We ran PBEsol on TaNbFe4Pt2 (P4/mmm) (NSP calculation) and found that its mean density of states in a window of roughly ±0.4 eV centred on EF is 1.218 states/eV per atom and its ΔE relative to the FM-initialized calculation is 47.40 meV per Fe atom. We ran vdW-DF3-opt1 on ScHf3Co8 (R3m) and found that its mean density of states in a window of roughly ±0.4 eV centred on EF is 1.293 states/eV per atom. We ran r2SCAN on Ba3Sc2HfO9 (P-3m1) ((0001)-plane biaxial strain: +1%, cell clamped out of plane) and found that its mean density of states in a window of roughly ±0.4 eV centred on EF is 0.806 states/eV per atom, its E_strain is 2.479 meV/atom and its average in-plane stress (tensile positive) is 3.070 GPa. We ran r2SCAN+D3(BJ) on WTiSSe3 (C2/m) (at 1 GPa) and found that its mean density of states in a window of roughly ±0.4 eV centred on EF is 0.499 states/eV per atom. When Y3Sc2SiTe5 (C2/m) is calculated with HSEsol+SOC, the mean density of states in a window of roughly ±0.4 eV centred on EF is 0.253 states/eV per atom. We ran SOGGA on TiNb2WCo2 (I4mm) (+3% biaxial strain in the (001) plane) and found that its mean density of states in a window of roughly ±0.4 eV centred on EF is 1.173 states/eV per atom. When YScZr6Cu4 (Amm2) is calculated with r2SCAN, the mean density of states in a window of roughly ±0.4 eV centred on EF is 0.895 states/eV per atom and the energy per atom referenced to the I4mm atomic arrangement is 0.134 meV/atom. We ran BLYP on SrCu2O3 (Pmmn) and found that its mean density of states in a window of roughly ±0.4 eV centred on EF is 0.333 states/eV per atom. We ran HLE17 on Cr2BiTe6 (P-31m) (spins antiparallel between neighbouring (0001) planes) and found that its mean density of states in a window of roughly ±0.4 eV centred on EF is 0.421 states/eV per atom and its largest local magnetic moment (spin contribution) is 3.681 μ_B. When La4FeCuCo2Ge8 (Cm) (-3% biaxial strain in the (001) plane) is calculated with r2SCAN, the mean density of states in a window of roughly ±0.4 eV centred on EF is 0.487 states/eV per atom, the E_strain is 18.82 meV/atom and the average in-plane stress (tensile positive) is -5.459 GPa. When HfZrTaNbSn2 (Ama2) is calculated with BLYP, the mean density of states in a window of roughly ±0.4 eV centred on EF is 0.616 states/eV per atom. We ran LDA on ScAg2O4 (I4_1/a) (remark: doubtful: a missing or small moment may come from starting with too little spin, or none) and found that its mean density of states in a window of roughly ±0.4 eV centred on EF is 0.509 states/eV per atom. We ran r2SCAN on FeCo2B (Pnma) ((100) biaxial strain, ε = +1%) and found that its mean density of states in a window of roughly ±0.4 eV centred on EF is 0.664 states/eV per atom, its degree of spin polarisation around EF is -58.80 % and its largest local magnetic moment (spin contribution) is 2.751 μ_B. We ran r2SCAN on W5Se8 (C2/m) and found that its mean density of states in a window of roughly ±0.4 eV centred on EF is 0.493 states/eV per atom. When Co6Mn5Fe (C2/m) is calculated with PBEsol (remark: doubtful), the mean density of states in a window of roughly ±0.4 eV centred on EF is 1.478 states/eV per atom, the degree of spin polarisation around EF is 6.02 % and the largest local magnetic moment (spin contribution) is 1.555 μ_B. When LaY3Ag4O4 (I4mm) ((100) biaxial strain, ε = +2%) is calculated with AM05, the mean density of states in a window of roughly ±0.4 eV centred on EF is 0.255 states/eV per atom.